[r²SCAN+rVV10] PaCs2OCl5 in I4mm: m_h* (ab plane) = 14 m_e, hole effective mass along the c axis = 5.1 m_e
[DFT (r2SCAN)] NpTlO4 in C2/c: hole eff. mass (b direction) = 1.9 m_e, hole effective mass at 11° from the a* axis = 2.5 m_e, effective mass of holes at 11° to the c-axis = 10 m_e
[DFT (r2SCAN)] PtCdF6 in R-3: m_h* (ab plane) = 6.1 m_e, hole effective mass along the c axis = 3.7 m_e
[DFT (r2SCAN)] K2Sc2NpO6 in C2/m: hole eff. mass (b direction) = 8.5 m_e, a-axis hole mass m_h,a = 23 m_e
[r²SCAN+rVV10] Cs2Sb in Pnma: a-axis hole mass m_h,a = 1.2 m_e, hole eff. mass (b direction) = 3.3 m_e, hole effective mass along the c axis = 6.7 m_e
[DFT (r2SCAN)] Be2AgKF6 in C2/c: a-axis hole mass m_h,a = 5.8 m_e, hole eff. mass (b direction) = 6.1 m_e
[r²SCAN+rVV10] GaAgBa4S6 in P2_1/c: hole eff. mass (b direction) = 6.9 m_e, effective mass of holes at 3° to the c-axis = 8.3 m_e, hole effective mass at 3° from the a* axis = 19 m_e
[r²SCAN+rVV10] delta-CaTeO3: hole effective mass along the c axis = 1.8 m_e, a-axis hole mass m_h,a = 3.6 m_e, hole eff. mass (b direction) = 5.2 m_e
[DFT (r2SCAN)] Ti4YLa3O14 in R-3m: m_h* (ab plane) = 1.4 m_e, hole effective mass along the c axis = 1.4 m_e
[r²SCAN+rVV10] CaCu2F12 in P-4m2: m_h* (ab plane) = 4.5 m_e, hole effective mass along the c axis = 4.1 m_e
[r²SCAN+rVV10] beta-HgI2: hole effective mass along the c axis = 1.4 m_e, hole eff. mass (b direction) = 1.5 m_e, a-axis hole mass m_h,a = 1.7 m_e; vs expt.: HgI2 (phase not stated): hole mass 1.55 m_e (along c, polaron mass, at 5 K or lower, cyclotron resonance), hole mass 1.03 m_e (single crystal, in the basal plane, 1.2 K, cyclotron resonance)
[r²SCAN+rVV10] In2TeSe4 in I4/m: m_h* (ab plane) = 1.4 m_e, hole effective mass along the c axis = 2.1 m_e
[r²SCAN+rVV10] C38H22Br2N2O6Zn in P-1: m_h* (16° from b) = 15 m_e, hole effective mass at 22° from the a* axis = 19 m_e
[r²SCAN+rVV10] CuCaCsCl4 in P2_1/m: hole eff. mass (b direction) = 1.7 m_e, m_h* (3° from a) = 19 m_e
[DFT (r2SCAN)] PbAgNa2F8 in Cmmm: a-axis hole mass m_h,a = 16 m_e
[r²SCAN+rVV10] Bi2LaCs3O6 in P-3m1: m_h* (ab plane) = 2.5 m_e, hole effective mass along the c axis = 1.7 m_e